Sr2HfTiO6 (space group #225) by PET-MAD-S 1.6 (machine-learned potential) (remark: doubtful: the cell and its end members may not have kept one structure) -> energy of mixing from SrTiO3 and SrHfO3 in the Pm-3m structure 3.548 meV/atom